Computed values

α-cristobalite SiO2(101) slab bearing 4.9 single silanols (≡Si-OH) per square nanometer of surface, gain peak (mostly the antisymmetric N-H stretch of NH2 bonded to N and Ru) in the infrared difference spectrum (after less before, reacting groups only, field normal to the surface, 20 cm-1 line width) of the step O-Ru(EtCp)* + N2H4 → O-Ru(NHNH2)* + EtCpH (earlier: Ru(EtCp)(dmpd) binds at O-H and loses dmpd as Hdmpd; dmpd = 2,4-dimethylpentadienyl), cell area 1.6 nm² by r2SCAN+rVV10 (remark: such values missed their lab check in r2SCAN+rVV10; the product may have lower forms) -> wave number (harmonic) 3495 cm^-1
OH-terminated monoclinic HfO2(001) (7.6 bridging OH nm⁻²), band of the antisymmetric Hf-O stretch of OH bonded to two Hf (mixed with the symmetric Hf-O stretch of OH bonded to two Hf; Hf-O stretch of OH bonded to two Hf; 2 modes per cell) at the reacting site after the step O-H* + O-HfCl3* → (O)2HfCl2* + HCl (earlier: HfCl4 binds at O-H and loses Cl as HCl; one surface proton had also moved), cell area 1.1 nm² by r2SCAN+rVV10 (remark: such values missed their lab check in r2SCAN+rVV10; the product may have lower forms; less sure, as it couples to atoms that were held) -> ω_harm (intensity-weighted mean) 525 cm^-1, harmonic band position after H → D exchange 497 cm^-1